Computed values

1. Ag8Al (space group I4/mmm): PET-OMAD-S (machine-learned potential) shear modulus (VRH average) 38.39 GPa, Hill Young's modulus E_H 103.5 GPa, single-crystal elastic constant C11 174.4 GPa, single-crystal elastic constant C12 71.29 GPa, single-crystal elastic constant C13 96.93 GPa, single-crystal elastic constant C33 146.3 GPa
2. AlB2PAs2 (space group Imm2): PET-OMat-S+D3(BJ) (machine-learned potential) shear modulus (VRH average) 82.11 GPa, Hill Young's modulus E_H 198.7 GPa, ν_VRH 0.210, Vickers hardness H_V from an empirical formula 12.40 GPa, polycrystalline longitudinal sound velocity 7.408 km/s, polycrystalline shear wave velocity 4.490 km/s
3. S2Te2Y3 (space group C2/m): PET-OMat-S (machine-learned potential) shear modulus (VRH average) 27.12 GPa, Hill Young's modulus E_H 68.80 GPa, ν_VRH 0.269, polycrystalline longitudinal sound velocity 4.156 km/s, polycrystalline shear wave velocity 2.338 km/s, Θ_D (elastic) 255.0 K
4. As2In3P (space group Pm): DFT (r2SCAN) shear modulus (VRH average) 30.62 GPa, Hill Young's modulus E_H 78.75 GPa, ν_VRH 0.286, Vickers hardness H_V from an empirical formula 4.624 GPa, polycrystalline longitudinal sound velocity 4.398 km/s, polycrystalline shear wave velocity 2.408 km/s
5. Cd4Ni3 (space group I4/mmm): PET-OMat-S (machine-learned potential) shear modulus (VRH average) 25.22 GPa, Hill Young's modulus E_H 69.28 GPa, maximum zone-centre vibrational frequency of the computational cell 198.9 cm^-1, ν_VRH 0.374, polycrystalline longitudinal sound velocity 3.688 km/s, polycrystalline shear wave velocity 1.656 km/s
6. Ge2Nb3 (space group P4/mbm): PET-OMat-S (machine-learned potential) shear modulus (VRH average) 62.61 GPa, Hill Young's modulus E_H 167.7 GPa, single-crystal elastic constant C11 226.2 GPa, single-crystal elastic constant C12 182.6 GPa, single-crystal elastic constant C13 127.1 GPa, single-crystal elastic constant C33 243.7 GPa
7. Mo4V3 (space group I4/mmm): MACE-MPA-0 (machine-learned potential) shear modulus (VRH average) 77.82 GPa, Hill Young's modulus E_H 213.6 GPa, single-crystal elastic constant C11 467.7 GPa, single-crystal elastic constant C12 179.1 GPa, single-crystal elastic constant C13 184.9 GPa, single-crystal elastic constant C33 476.7 GPa
8. AgAu3La4 (space group Pm): SevenNet-l3i5 (machine-learned potential) shear modulus (VRH average) 11.12 GPa, Hill Young's modulus E_H 31.32 GPa, maximum zone-centre vibrational frequency of the computational cell 108.1 cm^-1, mixing enthalpy with respect to Pnma LaAu and Pnma LaAg 5.003 meV/atom, ν_VRH 0.408, polycrystalline longitudinal sound velocity 2.792 km/s
9. Hf2N4TiZr (space group C2/m): MACE-MPA-0 (machine-learned potential) shear modulus (VRH average) 134.0 GPa, Hill Young's modulus E_H 343.3 GPa, ν_VRH 0.281, polycrystalline longitudinal sound velocity 6.609 km/s, polycrystalline shear wave velocity 3.647 km/s, Θ_D (elastic) 538.0 K
10. barium nitride hydride (Ba2NH) (space group P-3m1): DFT-PBEsol shear modulus (VRH average) 19.83 GPa, Hill Young's modulus E_H 49.90 GPa, single-crystal elastic constant C11 71.43 GPa, single-crystal elastic constant C12 37.93 GPa, single-crystal elastic constant C13 8.48 GPa, single-crystal elastic constant C33 63.64 GPa
11. Mg5SSeTe3 (space group Cm): PET-MAD-S 1.6 (machine-learned potential) shear modulus (VRH average) 15.74 GPa, Hill Young's modulus E_H 41.90 GPa, maximum zone-centre vibrational frequency of the computational cell 346.3 cm^-1, mixing enthalpy with respect to Imm2 Mg5SSe4 and Imm2 Mg5STe4 5.815 meV/atom, ν_VRH 0.331, polycrystalline longitudinal sound velocity 4.254 km/s
12. Rb2CdSbH (space group P21/m): PET-OMat-S (machine-learned potential) shear modulus (VRH average) 7.11 GPa, Hill Young's modulus E_H 17.85 GPa, ν_VRH 0.255, polycrystalline longitudinal sound velocity 2.414 km/s, polycrystalline shear wave velocity 1.384 km/s, Θ_D (elastic) 138.2 K
13. AlCo2Cu5 (space group Pmm2): MACE-MPA-0 (machine-learned potential) shear modulus (VRH average) 54.18 GPa, Hill Young's modulus E_H 143.8 GPa, ν_VRH 0.327, polycrystalline longitudinal sound velocity 5.085 km/s, polycrystalline shear wave velocity 2.579 km/s, Θ_D (elastic) 378.2 K
14. Ag2Ba2Sn (space group C2/c): PET-MAD-S 1.6 (machine-learned potential) shear modulus (VRH average) 15.64 GPa, Hill Young's modulus E_H 41.05 GPa, ν_VRH 0.312, polycrystalline longitudinal sound velocity 2.959 km/s, polycrystalline shear wave velocity 1.546 km/s, Θ_D (elastic) 164.1 K
15. RhNiGe (space group F-43m): PET-OMat-S (machine-learned potential) shear modulus (VRH average) 50.44 GPa, Hill Young's modulus E_H 137.2 GPa, single-crystal elastic constant C11 255.0 GPa, single-crystal elastic constant C12 118.4 GPa, single-crystal elastic constant C44 41.12 GPa, ν_VRH 0.360
16. AgAu3O4 (space group P-1): MACE-MPA-0 (machine-learned potential) shear modulus (VRH average) 19.99 GPa, Hill Young's modulus E_H 53.66 GPa, maximum zone-centre vibrational frequency of the computational cell 551.4 cm^-1, mixing enthalpy with respect to C2/c AuO and C2/c AgO -17.00 meV/atom, ν_VRH 0.342, polycrystalline longitudinal sound velocity 2.946 km/s
17. AlC2PV4 (space group P-6m2): SevenNet-l3i5 (machine-learned potential) shear modulus (VRH average) 64.40 GPa, Hill Young's modulus E_H 171.8 GPa, single-crystal elastic constant C11 242.1 GPa, single-crystal elastic constant C12 122.0 GPa, single-crystal elastic constant C13 144.9 GPa, single-crystal elastic constant C33 249.7 GPa
18. Ru12W (space group Im-3): PET-OMat-S (machine-learned potential) shear modulus (VRH average) 74.44 GPa, Hill Young's modulus E_H 204.8 GPa, single-crystal elastic constant C11 442.4 GPa, single-crystal elastic constant C12 188.8 GPa, single-crystal elastic constant C44 51.33 GPa, ν_VRH 0.375
19. Ag6Cu (space group Immm): EAM (force field) shear modulus (VRH average) 32.96 GPa, Hill Young's modulus E_H 89.97 GPa, ν_VRH 0.365, polycrystalline longitudinal sound velocity 3.892 km/s, polycrystalline shear wave velocity 1.796 km/s, Θ_D (elastic) 236.6 K
20. Se3TeW2 (space group P2/m): PET-OMAD-S+D3(BJ) (machine-learned potential) shear modulus (VRH average) 48.19 GPa, Hill Young's modulus E_H 118.1 GPa, ν_VRH 0.225
21. strontium metaantimonate (SrSb2O6) (space group C2/m): PET-OMAD-S+D3(BJ) (machine-learned potential) shear modulus (VRH average) 43.85 GPa, Hill Young's modulus E_H 112.9 GPa, ν_VRH 0.287, polycrystalline longitudinal sound velocity 5.241 km/s, polycrystalline shear wave velocity 2.865 km/s, Θ_D (elastic) 387.8 K
22. MoRh4 (space group I4/m): SevenNet-l3i5 (machine-learned potential) shear modulus (VRH average) 82.38 GPa, Hill Young's modulus E_H 223.1 GPa, single-crystal elastic constant C11 348.9 GPa, single-crystal elastic constant C12 189.5 GPa, single-crystal elastic constant C13 226.9 GPa, single-crystal elastic constant C33 310.6 GPa
23. S5SeW3 (space group Cm): rev-vdW-DF2 shear modulus (VRH average) 40.12 GPa, Hill Young's modulus E_H 97.50 GPa, mixing enthalpy with respect to R3m WS2 and R3m WSe2 0.869 meV/atom, ν_VRH 0.215
24. InGa3Sb4 (space group Pm-3m): SevenNet-0 (machine-learned potential) shear modulus (VRH average) 19.19 GPa, Hill Young's modulus E_H 50.63 GPa, maximum zone-centre vibrational frequency of the computational cell 134.3 cm^-1, ν_VRH 0.319, polycrystalline longitudinal sound velocity 3.319 km/s, polycrystalline shear wave velocity 1.711 km/s